DFT results

rev-vdW-DF2 predicts that the elementary step CH₃C(CH)O* + O* → CH₃C(C)O* + OH* on Ru(101̄5) has a C-H separation at the saddle point for the dissociating bond of 1.38 Å, a H-O separation at the saddle point for the nascent bond of 1.31 Å, a modulus of the imaginary harmonic frequency of the transition structure on a rigid slab of 1504 cm^-1, a total net Bader charge of the adsorbed species in the TS geometry of -1.42 e and a ZPVE correction to the forward barrier height of -0.18 eV.